Computed values

When F₆ReSr in R-3m is calculated with r²SCAN, the net spin moment is 0.4 μ_B/atom. When S₃Se₃SnZr₂ in R3 is calculated with rev-vdW-DF2, the median optical transition energy E_med is 2.399 eV. When LaLiO₆Ti₂ in R3 is calculated with r²SCAN, the E_form is -3.4 eV/atom. We ran GGA-PBEsol on ordered La₃In₀.₅Ga₀.₅ in P-6m2 (under 2 GPa) and found that its volume is 28 Å^3/atom. We ran GGA-PBEsol on Ge₂Ta₂W in P4/mbm and found that its average DOS within approximately ±0.2 eV of the Fermi level is 0.545 states/eV per atom, its G_H is 105.0 GPa, its polycrystalline Young's modulus (Hill) is 271.6 GPa, its elastic stiffness coefficient c11 is 349.4 GPa, its elastic stiffness coefficient c12 is 166.9 GPa and its elastic stiffness coefficient c13 is 165.6 GPa. We ran M08-SO on ordered CdTe₀.₇₅S₀.₂₅ in Amm2 and found that its theoretical E_g^dir is 2.665 eV. We ran GGA-PBEsol on Co3GaGe2 in P6/mmm (remark: without LO-TO splitting) and found that its maximum zone-center phonon frequency (no LO-TO splitting) is 347 cm⁻¹. When Ta3Hf2W3 in Immm is calculated with r²SCAN, the average DOS within approximately ±0.2 eV of the Fermi level is 0.975 states/eV per atom. When Ni₃Te₄ in R-3m (under 20 GPa) is calculated with r²SCAN, the average DOS within approximately ±0.2 eV of the Fermi level is 0.584 states/eV per atom. When Al₂AsGa₃P₄ in R3m is calculated with SevenNet-0 (machine-learned potential), the minimum optical phonon frequency ω_min at the Γ point (imaginary modes negative) is 47.23 cm⁻¹. We ran r²SCAN on NpSe₂ in P4/nmm and found that its average DOS within approximately ±0.2 eV of the Fermi level is 0.296 states/eV per atom, its spin polarisation near the Fermi level is 47.20 % and its maximum atom-resolved spin moment is 3.740 Bohr magnetons. When CsMoO₆Se in P312 is calculated with LDA (remark: doubtful: it includes the strain energy of another functional's geometry), the E_form is -1.7 eV/atom. When Br₃Si in R-3 (keeping the SiI₃ lattice) is calculated with rev-vdW-DF2 (remark: doubtful), the hole eff. mass (directional harmonic avg.) is 2.556 m_0. When FeNb₂Ni₉ in P4/mmm is calculated with GGA-PBEsol, the average DOS within approximately ±0.4 eV of the Fermi level is 1.108 states/eV per atom, the spin polarisation near the Fermi level is -27.22 % and the maximum atom-resolved spin moment is 2.974 Bohr magnetons. We ran HSE06 on BaCuSe₃Sn in P2₁/m (+2% equibiaxial strain in (010), other strain components zero) and found that its theoretical band gap E_g is 0.0 eV. When CSe2 in P42/mnm (at 2 GPa) is calculated with PET-MAD-S 1.6+D3(BJ) (machine-learned potential), the volume is 25 Å^3/atom. We ran r²SCAN on CrO₄Sc in I4₁/amd (AFM, alternating (001) planes) and found that its D_calc is 3.793 g/cm3 and its mean nearest-neighbor separation is 1.776 Å. When HgPb₄S₃Se₂ in I4/mmm is calculated with GGA-PBEsol, the bulk modulus B is 51 GPa. We ran r²SCAN on OsRu₃Se₄Te₄ in C2/m (+1.5% strain along the [100] axis, no transverse cell relaxation) and found that its strain energy E_s is 2.543 meV atom⁻¹ and its longitudinal stress in uniaxial tension (+) or compression (−) is 2.663 GPa. When AuF₄K in P4/mmm is calculated with LDA, the E_form is -1.7 eV/atom. We ran TM on ScIn3S6 in R32 (R32 order with 50% unlike pairs) (remark: doubtful: it includes the strain energy of another functional's geometry) and found that its E_form is -1.0 eV/atom. When Ag₂CuFeO₈Sb₂ in P-4 is calculated with GGA-PBEsol (remark: without LO-TO splitting), the maximum zone-center phonon frequency (no LO-TO splitting) is 660 cm⁻¹. When C₃Mo₄Ta₂ in C2/m (C2/m-ordered, unlike-pair fraction 39%) is calculated with PET-OMat-S (machine-learned potential), the volume is 13 Å^3/atom. When Cu₄IrPt₅ in P4/mmm is calculated with PET-OMat-S (machine-learned potential), the elastic stiffness coefficient c44 is 88.35 GPa, the ν (Hill average) is 0.338, the polycrystalline longitudinal sound velocity is 4.193 km s⁻¹, the S-wave velocity of the polycrystalline material is 2.073 km s⁻¹ and the Debye temperature (elastic) is 287.0 K.